First-principles data

- gaseous Si(NCO)4, name: tetrakis(isocyanato)silane: CCSD(T)//ωB97X-D3(BJ) (remark: not checked against measurements) IE_v 11.45 eV, adiabatic ionization energy (AIE) 11.00 eV